PBEsol + Boltzmann transport with a constant mean free path gives CaAl2Ge2 in P-3m1 (r2SCAN structure) (remark: not checked against measurements) a relative resistivity change in a transverse magnetic field (orbital effect, averaged over three axes, B times mean free path of 100 T nm) of 3.1 %, a relative resistivity change in a transverse magnetic field (orbital effect, averaged over three axes, B times mean free path of 1000 T nm) of 99 %, a longitudinal Lorentz-force magnetoresistance Δρ/ρ_0 (three-axis mean, B × mean free path = 100 T nm) of 1.0 % and a longitudinal Lorentz-force magnetoresistance Δρ/ρ_0 (three-axis mean, B × mean free path = 1000 T nm) of 16 %.